At the ωB97M-V/C-PCM//B3LYP-D4 level, the aqueous cleavage of the Si-N bond of Si(OH)3-N(CH3)2 (a cluster model of SiCN) by water (helped by H3PO4) (3 further explicit waters, etchant at 1 mol/L, associative path) (remark: this method missed its lab check; in ωB97M-V/SMD it lies below a neighboring minimum, so is no barrier from that side) shows a Gibbs energy ΔG of transition state 2 (transfer of hydrogen) relative to the infinitely separated reactants at 25 °C of -4.4 kJ mol⁻¹. According to r2SCAN on r2SCAN+rVV10 geometries, an Al atom (bonded to 3 Cl, and to Ir of the surface) of intact adsorbed AlCl3 on clean (111) surface of iridium (adsorbed at an areal density of 0.98/nm²) has a ground-state q_Bader(Al) of 2.29 e, a Bader charge of Al with the core hole (hole charge included) of 1.93 e and an adsorbate Bader electron gain in the core-hole state (overstates charge transfer) of 1.11. According to r2SCAN (VASP), As_C at a single Shockley stacking fault (1SSF) of type (3,1) on (0001) in SiC (silicon carbide) in No. 186 (4H polytype, Zhdanov notation read towards the Si face, charge state +1, referenced to its bulk cubic site on the lower-energy side of the polar fault) (remark: not checked against measurements; uncertain by about 0.005 eV from the potential step across the fault) has a relative energy of the site with local cubic stacking 0.9 Å from the fault midplane on the cation-face side of 0.108 eV, a segregation energy E_seg (negative if favorable) in locally cubic stacking, 1.6 Å from the fault center on the anion-face side of 0.008 eV, an E_site at d = 3.5 Å from the fault center (cation-face side, hexagonal layer) of 0.073 eV, an E_site (hexagonal stacking, 4.1 Å from the fault midplane toward the anion face) of 0.007 eV and an E_site (hexagonal stacking, 14.2 Å from the fault midplane toward the anion face) of 0.003 eV. According to RPBE, HfO2 (hafnia) in No. 14 (baddeleyite form with β = 100° and a < b < c, compressive strain applied along [001], remaining strain components free to relax) has a compressive Cauchy stress at a compressive strain of 0.8% of 1.82 GPa, a compressive Cauchy stress at a compressive strain of 2% of 4.25 GPa, a compressive Cauchy stress at a compressive strain of 4% of 8.01 GPa, a compressive Cauchy stress at a compressive strain of 6% of 11.6 GPa, a compressive Cauchy stress at a compressive strain of 8% of 15.2 GPa and a compressive Cauchy stress at a compressive strain of 10% of 18.5 GPa.